Computed values

ωB97M-V//ωB97X-D3(BJ) predicts that gaseous RhOCl (name: chlorooxorhodium) has a Rh 4d share of the extra electron's orbital in the relaxed anion of 45 %, a Rh 5s share of the extra electron's orbital in the relaxed anion of 34 %, a O 2p share of the extra electron's orbital in the relaxed anion of 18 % and a root-mean-square radius of the extra electron's orbital in the relaxed anion of 1.5 Å. ωB97M-V//ωB97X-D3(BJ) predicts that gaseous Rh(dmae)2 (name: bis(2-dimethylaminoethoxo)rhodium) has a Rh 4d share of the extra electron's orbital in the relaxed anion of 84 %, a O 2p share of the extra electron's orbital in the relaxed anion of 13 % and a root-mean-square radius of the extra electron's orbital in the relaxed anion of 1.3 Å. ωB97M-V//ωB97X-D3(BJ) predicts that gaseous Rh(CO)(PF3) (name: carbonyl(trifluorophosphine)rhodium) has a Rh 4d share of the extra electron's orbital in the relaxed anion of 72 %, a Rh 5s share of the extra electron's orbital in the relaxed anion of 13 % and a root-mean-square radius of the extra electron's orbital in the relaxed anion of 1.4 Å. ωB97M-V//ωB97X-D3(BJ) predicts that gaseous Rh(OMe)3 (name: trimethoxorhodium) has a Rh 4d share of the extra electron's orbital in the relaxed anion of 73 %, a O 2p share of the extra electron's orbital in the relaxed anion of 17 %, a Rh 5s share of the extra electron's orbital in the relaxed anion of 4 % and a root-mean-square radius of the extra electron's orbital in the relaxed anion of 1.4 Å. ωB97M-V//ωB97X-D3(BJ) gives gaseous RhF2(NH2) (name: amidodifluororhodium) a Rh 4d share of the extra electron's orbital in the relaxed anion of 64 %, a N 2p share of the extra electron's orbital in the relaxed anion of 27 % and a root-mean-square radius of the extra electron's orbital in the relaxed anion of 1.4 Å. ωB97M-V//ωB97X-D3(BJ) gives gaseous Rh(PF3)2 (name: bis(trifluorophosphine)rhodium) a Rh 4d share of the extra electron's orbital in the relaxed anion of 71 %, a P 3p share of the extra electron's orbital in the relaxed anion of 8 %, a Rh 5s share of the extra electron's orbital in the relaxed anion of 8 %, a P 3s share of the extra electron's orbital in the relaxed anion of 7 % and a root-mean-square radius of the extra electron's orbital in the relaxed anion of 1.5 Å. ωB97M-V//ωB97X-D3(BJ) predicts that gaseous Rh(Me-amd)(C2H4)2 (name: (N,N'-dimethylacetamidinato)bis(ethylene)rhodium) has a Rh 4d share of the extra electron's orbital in the relaxed anion of 65 %, a N 2p share of the extra electron's orbital in the relaxed anion of 12 %, a C 2p share of the extra electron's orbital in the relaxed anion of 9 %, a Rh 5s share of the extra electron's orbital in the relaxed anion of 5 %, a N 2s share of the extra electron's orbital in the relaxed anion of 4 % and a root-mean-square radius of the extra electron's orbital in the relaxed anion of 1.6 Å. ωB97M-V//ωB97X-D3(BJ) predicts that gaseous Rh(OAc)3 (name: tris(acetato)rhodium) has a Rh 4d share of the extra electron's orbital in the relaxed anion of 84 %, a O 2p share of the extra electron's orbital in the relaxed anion of 14 % and a root-mean-square radius of the extra electron's orbital in the relaxed anion of 1.3 Å. ωB97M-V//ωB97X-D3(BJ) predicts that gaseous RhCl(PF3) (name: chloro(trifluorophosphine)rhodium) has a Rh 4d share of the extra electron's orbital in the relaxed anion of 56 %, a Rh 5s share of the extra electron's orbital in the relaxed anion of 32 %, a Cl 3p share of the extra electron's orbital in the relaxed anion of 4 % and a root-mean-square radius of the extra electron's orbital in the relaxed anion of 1.6 Å. ωB97M-V//ωB97X-D3(BJ) predicts that gaseous Rh(CO)4 (name: tetracarbonylrhodium) has a Rh 4d share of the extra electron's orbital in the relaxed anion of 48 %, a C 2p share of the extra electron's orbital in the relaxed anion of 22 %, a O 2p share of the extra electron's orbital in the relaxed anion of 13 %, a C 2s share of the extra electron's orbital in the relaxed anion of 12 %, a share of the extra electron's orbital in the relaxed anion that lies outside the free atoms' occupied shells of 5 % and a root-mean-square radius of the extra electron's orbital in the relaxed anion of 1.8 Å.